Simulation summary

F at the Ru(0001)/TiN(111) coincidence interface with N-terminated TiN, 1 solute per 1.01 nm², 16:13 surface unit cell match, twist angle 13.9°, TiN strain 0.3% and 0.3%; DFT (PBEsol) (remark: the same calculation in r2SCAN missed its lab check; an idealized interface, with no sites tried inside the TiN); Rice-Wang embrittlement energy per solute atom, signed negative for embrittlers and positive for cohesion enhancers, solute ending up on the Ru fracture surface: -2.95 eV
manganese at the coincidence interface joining Ir(111) to a graphene bilayer, 0.83 nm² per solute atom, 13:16 coincidence of surface unit cells, 13.9° in-plane rotation, strain in graphene of -0.5% and -0.5%; rev-vdW-DF2 (remark: the same calculation in r2SCAN missed its lab check; an idealized interface, with no sites tried inside the graphene); Rice-Wang work-of-separation change ΔW_sep per segregated atom ending up on the exposed graphene (positive if strengthening): 4.51 eV